DFT results

Formula, Space group, Method, Result
In₄Pd₅Zr, P4/mmm, r²SCAN, "ωp 5.17 eV; vF,rms 6.93 ×10⁵ m/s; ρλ 13.7 ×10⁻¹⁶ Ω m²; minimum plasma energy ħω_p 3.38 eV; largest principal plasma frequency 5.87 eV; ρ0λ along the best axis 11.1 ×10⁻¹⁶ Ω m²"
GaCuNiMg, F-43m, r²SCAN, "ωp 7.50 eV; vF,rms 8.89 ×10⁵ m/s; ρλ 7.84 ×10⁻¹⁶ Ω m²"
rubidium-intercalated graphite (RbC₈), -, r²SCAN, "ωp 3.98 eV; vF,rms 6.39 ×10⁵ m/s; ρλ 22.1 ×10⁻¹⁶ Ω m²; minimum plasma energy ħω_p 1.06 eV; largest principal plasma frequency 4.83 eV; ρ0λ along the best axis 15.4 ×10⁻¹⁶ Ω m²"
YAu6In, C2/m, r²SCAN, "ωp 5.05 eV; vF,rms 7.67 ×10⁵ m/s; ρλ 15.7 ×10⁻¹⁶ Ω m²; minimum plasma energy ħω_p 4.29 eV; largest principal plasma frequency 5.49 eV; ρ0λ along the best axis 13.7 ×10⁻¹⁶ Ω m²"